PBEsol ΔSCF on r²SCAN+rVV10 geometries run on fluorinated monoclinic HfO2(001), with 7.6 bridging F per nm², surface Hf atom (bonded to 4 O and 2 F, and to F of the adsorbate; 1.1 Å below the adsorbate-free surface's top heavy atom; one of 2 alike) beside reacted SiF4 (split into F3Si (on Hf and O) and F (on Hf)), coverage 0.95 per nm² (remark: its lab check passed, but had no case like this; one of several forms of this termination; the surface is metastable, as it has a lower form; its calibration, in a metal, may not carry over; other products may be lower; less sure for a transition metal in a compound) finished: Hf 4f7/2 binding energy (referenced to the vacuum level of the adsorbate-free surface, calibrated to one measured line) = 22.41 eV
HISS run on low quartz (silica), copper interstitial next to a boron-on-silicon substitution, net spin 1 μB at charge -1 and 0 μB at charge -2, in a metastable form at charge -1 (remark: it has rearranged away from the named sites; one charge is never the lowest (negative U); such values missed their lab check) finished: vertical emission energy for radiative electron capture at charge state -1 = 2.31 eV, vertical absorption energy for exciting an electron from the defect at charge -2 to the conduction band = 4.69 eV, Eem for hole capture at q = -2 (vertical, if radiative) = 4.29 eV, vertical photoionization energy for hole emission from charge state -1 = 6.67 eV